DFT results

TaNbAl6 (space group P4/mmm), neutral Al vacancy (next to 8 Al, 2 Nb and 2 Ta), 32-atom cell by DFT-PBEsol → density of states within about 0.4 eV of the Fermi energy 0.323 states/eV per atom
ThSc<sub>3</sub>As<sub>4</sub> (space group Pm-3m), neutral point defect V<sub>Th</sub>, 32-atom cell, μ<sub>i</sub> = μ<sub>i</sub>(pure element) by DFT-PBEsol → E<sub>form</sub> 4.1 eV
RhPb<sub>2</sub>(101) slab (space group I4/mcm), thickness t = 4.4 Å by RPBE → density of states within about 0.2 eV of the Fermi energy 0.808 states/eV per atom
hexagonal gadolinium(III) oxide(0001) slab (space group P-3m1), thickness t = 17.5 Å by HSE06+D3(BJ) → maximum local spin moment 6.849 Bohr magnetons
Rh3Si2, (0001) film, about 10 Å thick, with Co for the outermost Rh by DFT-PBEsol → net magnetization 0.1 μB per atom
Ca2SbBr (space group P-6m2), (11-20) surface, 10.6 Å film by HSE06@PBE → IP 4.8 eV
C54 titanium digermanide(001) slab, thickness t = 11.0 Å by DFT-PBE → mean nearest-neighbour distance 2.640 Å, film thickness measured between the outermost atomic centers 9.092 Å, minimum interatomic distance 2.583 Å
tungsten disilicide (WSi<sub>2</sub>), (001) thin film, thickness of about 8 Å, with substitution of the outermost Si by As by DFT-PBE → mean nearest-neighbour distance 2.643 Å, z<sub>max</sub> − z<sub>min</sub> of the atomic positions 6.915 Å, substituent–host nearest-neighbor distance in the film 2.748 Å
RuTe2, (010) film, about 13 Å thick, with S for the outermost Te by DFT-PBEsol → IP 4.9 eV
Sn<sub>2</sub>PtS<sub>3</sub>Se<sub>3</sub> (space group Cm), nanosheet, 2 monolayers by rVV10 → hole eff. mass (directional harmonic avg.) 0.433 m_0
molybdenum diselenide (MoSe<sub>2</sub>), point defect Nb<sub>Mo</sub> in a sheet, x_Nb = 14.3% by SCAN (remark: doubtful: the moment doesn't fit the electron count, so bands are partly filled on this k-mesh) → total spin moment per cell 0.556 Bohr magnetons, maximum local spin moment 0.088 Bohr magnetons
AuAg(11-20) slab (space group R-3m), thickness t = 5.9 Å by PBE+rVV10L → calculated electronic band gap 0.0 eV
WGeSi(001) slab (space group C2/m), thickness t = 6.0 Å by DFT-PBE → workfunction 4.7 eV
LaGeSi (space group F222) by DFT-PBE → V/N 23 Å^3/atom
iron platinum (FePt) (space group R-3m), (11-20) face, thickness t = 4.0 Å by MEAM (force field) → γ<sub>surf</sub> 2.6 J/m^2
Mg<sub>4</sub>MnO<sub>5</sub> (space group R-3m) by DFT-PBE → maximum local spin moment 4.434 Bohr magnetons